Calculated properties

r2SCAN-D4//ωB97X-D3(BJ) gives the protonolysis reaction Si(OCH3)4(g) + CH3SH(g) → Si(OCH3)3(SCH3)(g) + CH3OH(g) a ΔrH(298 K) of 56.1 kJ mol⁻¹.
CCSD(T)//ωB97X-D3(BJ) gives the protonolysis reaction ReF6(g) + HCOOH(g) → Re(HCOO)F5(g) + HF(g) (remark: the same calculation in ωB97M-V missed its lab check on transition metals' reaction enthalpies; strong spin-orbit coupling is left out) a ΔrH(298 K) of 7.2 kJ mol⁻¹.
PW6B95-D3(BJ)//ωB97X-D3(BJ) gives the protonolysis reaction MoOF4(g) + H2O2(g) → MoO(OOH)F3(g) + HF(g) (remark: the same calculation in ωB97M-V missed its lab check on transition metals' reaction enthalpies) a ΔrH(298 K) of 4.9 kJ mol⁻¹.
r2SCAN-D4//ωB97X-D3(BJ) gives the gas-phase ligand-exchange reaction TaCl5 + In(CH3)3 → Ta(CH3)Cl4 + In(CH3)2Cl (remark: not checked against measurements) a ΔrH(298 K) of -33.2 kJ mol⁻¹.
PW6B95-D3(BJ)//ωB97X-D3(BJ) predicts that the protonolysis reaction WH3Br2(g) + H2(g) → WH4Br(g) + HBr(g) (remark: the same calculation in ωB97M-V missed its lab check on transition metals' reaction enthalpies; strong spin-orbit coupling is left out) has a ΔrH(298 K) of 152.6 kJ mol⁻¹.
r2SCAN-D4//ωB97X-D3(BJ) predicts that the gas-phase ligand-exchange reaction HfI4 + Ga(CH3)3 → Hf(CH3)I3 + Ga(CH3)2I (remark: not checked against measurements) has a ΔrH(298 K) of 12.0 kJ mol⁻¹.
ωB97M-V//ωB97X-D3(BJ) gives the gas-phase addition of HI to RuOF4 to form Ru(OH)F4I (remark: not checked against measurements; spin-contaminated) a ΔrH(298 K) of -68.1 kJ mol⁻¹, a molar Gibbs energy change on reaction at 100 °C and a pressure of 1 bar of -26.1 kJ mol⁻¹, a molar Gibbs energy change on reaction at 200 °C and a pressure of 1 bar of -14.6 kJ mol⁻¹, a molar Gibbs energy change on reaction at 300 °C and a pressure of 1 bar of -3.2 kJ mol⁻¹ and a molar Gibbs energy change on reaction at 400 °C and a pressure of 1 bar of 8.1 kJ mol⁻¹.
PBE0-D3(BJ)//ωB97X-D3(BJ) predicts that the gas-phase oxidative addition Mo(C6H6)(CO)2 + Si2H6 → Mo(C6H6)(SiH3)2(CO)2 (remark: the same calculation in ωB97M-V missed its lab check on transition metals' reaction enthalpies; the path may end in a higher isomer of the product) has a ΔrH(298 K) of -179.3 kJ mol⁻¹.
r2SCAN-D4//ωB97X-D3(BJ) predicts that the gas-phase protolysis SiCl(CH3)2(N(CH3)2) + HCl → SiCl2(CH3)(N(CH3)2) + CH4 has a ΔrH(298 K) of -101.0 kJ mol⁻¹.
ωB97M-V//ωB97X-D3(BJ) predicts that the gas-phase ligand-exchange reaction RhCl3 + GeH4 → RhHCl2 + GeH3Cl (remark: not checked against measurements; a ground state's spin is unsure) has a ΔrH(298 K) of -88.7 kJ mol⁻¹, a molar Gibbs energy change on reaction at 100 °C and a pressure of 1 bar of -100.4 kJ mol⁻¹, a molar Gibbs energy change on reaction at 200 °C and a pressure of 1 bar of -103.8 kJ mol⁻¹, a molar Gibbs energy change on reaction at 300 °C and a pressure of 1 bar of -107.2 kJ mol⁻¹ and a molar Gibbs energy change on reaction at 400 °C and a pressure of 1 bar of -110.6 kJ mol⁻¹.
ωB97M-V//ωB97X-D3(BJ) gives the protonolysis reaction BCl2I(g) + HI(g) → BClI2(g) + HCl(g) a ΔrH(298 K) of 29.2 kJ mol⁻¹, a molar Gibbs energy change on reaction at 100 °C and a pressure of 1 bar of 29.4 kJ mol⁻¹, a molar Gibbs energy change on reaction at 200 °C and a pressure of 1 bar of 29.6 kJ mol⁻¹, a molar Gibbs energy change on reaction at 300 °C and a pressure of 1 bar of 29.7 kJ mol⁻¹ and a molar Gibbs energy change on reaction at 400 °C and a pressure of 1 bar of 29.9 kJ mol⁻¹.
ωB97M-V//ωB97X-D3(BJ) gives the gas-phase protolysis MoH2(EtCp)2 + N2H4 → MoH(NH2NH)(EtCp)2 + H2 (remark: this method missed its lab check on transition metals' reaction enthalpies) a ΔrH(298 K) of 45.4 kJ mol⁻¹, a molar Gibbs energy change on reaction at 100 °C and a pressure of 1 bar of 66.5 kJ mol⁻¹, a molar Gibbs energy change on reaction at 200 °C and a pressure of 1 bar of 71.5 kJ mol⁻¹, a molar Gibbs energy change on reaction at 300 °C and a pressure of 1 bar of 76.1 kJ mol⁻¹ and a molar Gibbs energy change on reaction at 400 °C and a pressure of 1 bar of 80.4 kJ mol⁻¹.
PW6B95-D3(BJ)//ωB97X-D3(BJ) gives the protonolysis reaction MoI4(g) + HCl(g) → MoClI3(g) + HI(g) (remark: the same calculation in ωB97M-V missed its lab check on transition metals' reaction enthalpies) a ΔrH(298 K) of 11.7 kJ mol⁻¹.
PBE0-D3(BJ)//ωB97X-D3(BJ) predicts that the gas-phase ligand exchange Ta(CH3)3Cl2 + GeH4 → TaH(CH3)3Cl + GeH3Cl (remark: not checked against measurements) has a ΔrH(298 K) of 115.1 kJ mol⁻¹.
PBE0-D3(BJ)//ωB97X-D3(BJ) predicts that the gas-phase protolysis Pt(CH3)Cp(OH)2 + H2O → PtCp(OH)3 + CH4 (remark: the same calculation in ωB97M-V missed its lab check on transition metals' reaction enthalpies) has a ΔrH(298 K) of 27.9 kJ mol⁻¹.
CCSD(T)//ωB97X-D3(BJ) gives ScBr3 + CH3C(O)OH → Sc(CH3C(O)O)Br2 + HBr (protonolysis, gas phase) (remark: the same calculation in ωB97M-V missed its lab check on transition metals' reaction enthalpies) a ΔrH(298 K) of -76.3 kJ mol⁻¹.